First-principles data

CsZn2Sb2 (I4/mmm) was studied in r²SCAN+rVV10, where its atomic volume equals 29.6 Å³/atom.